Simulation summary

Within GW (G0W0@PBE), Mg3Sb2 in Pn-3m, No. 224 is found to have a computed lowest direct bandgap of 0.942 eV.
Al2SeS in P-6m2 was studied in vdW-DF-C09, where its computed lowest direct bandgap equals 2.349 eV.
In2GaAl2Sb5 in Cm was studied in HSE06@PBE, where its computed lowest direct bandgap equals 0.721 eV.
Pb2AlTaO6 in P4/mmm, No. 123 was studied in rev-vdW-DF2, where its computed lowest direct bandgap equals 1.499 eV.
Within PBE, TaVO5 in P21/m (+2% biaxial strain in the (100) plane, other dimensions held) is found to have a computed lowest direct bandgap of 1.538 eV.
KNbO3 in Amm2, No. 38 (+1.5% shear deformation between [100] and [010]) was studied in PBE0, where its computed lowest direct bandgap equals 4.966 eV.
ordered MgSn0.5Ge0.5O3 in R3, No. 146 (under an applied pressure of 4 GPa) was studied in PBE+D3(BJ), where its computed lowest direct bandgap equals 3.568 eV.
CsGeBrI2 in Cm, No. 8 was studied in PBEsol0, where its computed lowest direct bandgap equals 1.913 eV.